Calculated properties

| Compound | Space group | Theory | Remark | Result |
|---|---|---|---|---|
| goethite (FeO(OH)) | Pnma | r2SCAN+U | - | computed min. direct gap 2.31 eV |
| IrCrSc2O8 | #65 | r²SCAN | has imaginary modes; may be too low, without LO-TO splitting | frequency of the highest phonon mode 807 cm^-1 |